DFT (PBEsol) gives LuCoAl2 (space group Cmcm) an elastic Debye temperature of 356.0 K. DFT (PBEsol) gives ScHfPd$_{4}$Si$_{2}$ (space group Amm2, no. 38) an elastic Debye temperature of 371.9 K. DFT (r2SCAN) predicts that InAl4PSb4 (space group I-4) (at 1 GPa) has an elastic Debye temperature of 301.4 K. hybrid DFT (HSE06) gives HgGaAlSe$_{3}$Te (space group P1, no. 1) an elastic Debye temperature of 205.5 K.